First-principles data

DFT-HSE06 run on monoclinic ZnInAlAs2Se (Cm, no. 8) finished: theoretical band gap = 1.63 eV
DFT-r2SCAN run on trigonal calcium magnesium hydride (CaMg2H6) (P-31m, no. 162), temperature: 300 finished: lattice thermal conductivity along c at 300 K by the Boltzmann equation in r2SCAN = 8.58 W/(m K), rise in the lattice thermal conductivity in r2SCAN at 300 K with one isotope of each element = 2.8 %
r2SCANh run on SrGa2As2O (P63mc) finished: volume = 21.3 Å³/atom
r2SCANh run on monoclinic palladium tin oxide (Pd3SnO8) (P21/c, no. 14) finished: energy of formation = -0.73 eV/atom
DFT-r2SCAN run on CaAlSiH (P3m1) finished: bulk modulus = 58 GPa
r2SCAN+DMFT at 600 K with a fixed double counting, paramagnetic, with an assumed rate for phonons run on Mn2TiGe (Fm-3m), double counting: fixed, bands: r2scan, kelvin: 600 finished: resistivity at 600 K by DMFT = 142 μΩ cm
DFT-r2SCAN run on orthorhombic niobium vanadium boride (NbVB2) (Amm2, no. 38), (013) surface plane finished: surface energy = 3.61 J/m2
DFT-HSE06 run on orthorhombic zinc gallium tin arsenide (ZnGaSnAs3) (C2221, no. 20) finished: theoretical least direct gap = 0.89 eV
DFT-r2SCAN run on Hf2Ir4InSn (P4/mmm) finished: net moment = 0.00 μB/atom
DFT-r2SCAN run on Mg2Zr6N7H (Fm-3m) finished: bulk modulus = 222 GPa
DFT-r2SCAN run on hexagonal scandium aluminum nitride (Sc3AlN2) (P63/mmc, no. 194) finished: ratio of the second-greatest to the greatest of the three principal plasma energies = 1, share of sunlight that a flat surface absorbs = 50 %, transmittance of daylight through a film 200 nm thick = 0.00 %, plasmonic quality −ε1/ε2 at 555 nm = 0.13, reflectance at 555 nm = 44 %, contrast of the reflectance between polarisations at 555 nm = 10 points
r2SCAN+D4 run on Bi2HgS4 (C2/m) finished: energy of formation = -0.35 eV/atom